First-principles data

1. Sr4In2Ga, (10-11) film, about 14 Å thick (on the ordered crystal's own axes), with Ca for the outermost Sr: HSE work function Φ 3.07 eV
2. Ti6In2N, (111) slab, about 10 Å thick (on the ordered crystal's own axes), with Fe for the outermost In: GGA-PBEsol work function Φ 4.27 eV
3. L12 ScRh3 (311) surface, 7.0 Å film: HSE work function Φ 4.06 eV
4. TaPd6Cu5, (010) slab, about 12 Å thick ({110} on the underlying tetragonal axes): HSE work function Φ 4.48 eV
5. Pt2Pd3Zn2, (100) film, about 13 Å thick (on the ordered crystal's own axes), with Cu for the outermost Pd: GGA-PBEsol work function Φ 4.76 eV
6. TiV3 (100) surface (space group P4/nmm, #129), 6.0 Å film: DFT-LDA work function Φ 3.79 eV
7. Zr3FeN (110) surface (space group Cmcm, #63), 9.3 Å film: r²SCAN work function Φ 3.04 eV
8. Sr2CuGaO3S (space group P4/nmm), (100) surface, 5.8 Å film: GGA-PBEsol work function Φ 3.26 eV
9. TiNi2Al5 (space group I4/mmm), (100) surface, 5.9 Å film: r²SCAN work function Φ 4.55 eV
10. BaGa2Ge2 (010) surface (space group Cmcm, #63), 10.7 Å film: HSEsol work function Φ 3.53 eV
11. Zr4GaSi (101) surface (space group P4/mcc, #124), 4.1 Å film: r²SCAN work function Φ 3.60 eV
12. Pt6Ge3Si (010) surface (space group Amm2, #38), 7.0 Å film: BEEF-vdW work function Φ 5.05 eV
13. BaSrCuGe (11-20) surface (space group R3m, #160), 4.3 Å film: optB88-vdW work function Φ 2.68 eV
14. PdAuCuSn2, (11-20) slab, about 9 Å thick (on the ordered crystal's own axes), with In for the outermost Sn: HSEsol work function Φ 4.59 eV
15. PtNi4 (space group I4/m), (110) surface, 8.0 Å film: HISS work function Φ 4.17 eV
16. LaCoGeN (space group P4/nmm), (100) surface, 5.7 Å film: HISS (remark: doubtful: this k-mesh is coarse for a metal) work function Φ 2.80 eV